Calculated properties

Compound	Case	Functional	Remark	Result
substrate-free ZrO$_2$ film 6 cation layers thick, cut parallel to the (101) plane of the tetragonal P42/nmc crystal	(hkl) on the 3.6 × 3.6 × 5.2 Å cell, no adsorbates, 1 Sn replacing Zr per 45 Å² in-plane cell, dopants in the first subsurface cation plane	r2SCAN on r2SCAN+rVV10 geometries	not checked against measurements	solution energy (taking up rutile SnO2 and giving off monoclinic ZrO2) 0.418 eV per Sn; doping-induced change in the vacuum level difference (dopant-side surface minus opposite surface) 0.02 eV
a free-standing (100) film of 6 cation layers cut from β (C2/m) Ga2O3	indexed on a 12.2 × 3.0 × 5.8 Å cell, 2×1 cell, bare, doped with 1 Sn for Ga and 1 N for O per 35 Å² cell, dopants in the middle layers	one-shot HSE06 on r2SCAN+rVV10 orbitals and geometries	not checked against measurements	solution energy (taking up rutile SnO2 and NH3 and giving off β-Ga2O3 and H2O) 1.624 eV per Sn